{"formula": "ErFe6Sn6", "sg": "Cmcm", "xc": "r2SCAN", "Sn 5p orbital occupancy per atom": 2.9, "normalized first moment of the occupied Sn 5p projected density of states about E_F [eV]": -3.86}
{"formula": "Ni9 Sn1 Zr2", "sg": "P4/mmm", "xc": "r2SCAN", "Zr 4d orbital occupancy per atom": 3.3, "normalized first moment of the occupied Zr 4d projected density of states about E_F [eV]": -3.26, "Ni 3d orbital occupancy per atom": 8.9, "normalized first moment of the occupied Ni 3d projected density of states about E_F [eV]": -2.08, "Sn 5s orbital occupancy per atom": 1.5, "normalized first moment of the occupied Sn 5s projected density of states about E_F [eV]": -8.78}